First-principles data

Compound  Symmetry  Case  Theory  Remark  Result
BaCaMn4As4  Pm  -1% biaxial strain in the (001) plane  PET-OMat-S (machine-learned potential)  -  V/N 20.0 Å³/atom
VMo5Ge2  P-4m2  -  MACE-MPA-0 (machine-learned potential)  -  C44 88.49 GPa; isotropic Poisson ratio (VRH) 0.317; polycrystalline longitudinal sound velocity 6.382 km/s; transverse sound velocity vt of the polycrystalline aggregate 3.304 km/s; θD^el 446.3 K
Hf5MnRh4  P4/mmm  -  PET-OMat-S (machine-learned potential)  -  V/N 17.0 Å³/atom
Ni4Cu5Sn3  P3m1  -  MACE-MPA-0 (machine-learned potential)  -  C11 203.2 GPa; C12 108.8 GPa; C13 78.65 GPa; C33 235.4 GPa; C44 19.47 GPa
Pd7PbP2  I4/mmm  -  DFT-r2SCAN  -  mass density 10.56 g/cm^3; average nearest-neighbor distance 2.499 Å; lattice parameter along the a axis 4.000 Å; c 19.92 Å; mean P-site bond distance (CN = 8) 2.443 Å
FeCoPd6  P4/mmm  -  DFT-r2SCAN  -  minimum optical phonon frequency ω_min at the Γ point (imaginary modes negative) 89.13 cm-1
ZrRh4Au4  I4/mmm  -  PET-OMat-S (machine-learned potential)  -  C44 100.3 GPa; isotropic Poisson ratio (VRH) 0.331; polycrystalline longitudinal sound velocity 4.348 km/s; transverse sound velocity vt of the polycrystalline aggregate 2.187 km/s; θD^el 287.8 K
Mg4Rh2IrAu  R-3m  -  mBEEF  -  calculated bandgap 0.00 eV
RuNi3Ge2Si2  Amm2  uniaxial [010] strain of +2%  DFT-r2SCAN  -  largest Ge–ligand distance in the first coordination shell 2.798 Å; mean lateral strain ε_lat -0.765 %
TaMoPt4  Pmmm  -  MACE-MPA-0 (machine-learned potential)  -  minimum optical phonon frequency ω_min at the Γ point (imaginary modes negative) 73.46 cm-1
MgV2P2O10  C2/m  -  PBEsol+DMFT  -  largest persistent d-electron local moment in the paramagnet 1.033 μ_B; largest instantaneous d-shell moment m_inst 1.588 μ_B
V12Ga2SiGe  Fm-3  -  DFT-r2SCAN  -  V/N 13.3 Å³/atom
Hf2VS6  R-3  P = 1 GPa  r2SCAN+D3(BJ)  doubtful  near-Fermi-level density of states (DOS, window half-width ≈ 0.2 eV) 0.359 states/eV per atom
ZrSnSe2S2  P-4  at 3 GPa  DFT-r2SCAN  doubtful  harmonic mean of the directional hole effective masses 1.089 m₀
Cs4TaV3N8  P-4m2  with the lattice vectors of Cs4TaNb3N8  OFR2  -  calculated min. direct gap 0.646 eV
VCr  Imma  -  DFT-PBEsol  -  transverse sound velocity vt of the polycrystalline aggregate 3.331 km/s; θD^el 487.9 K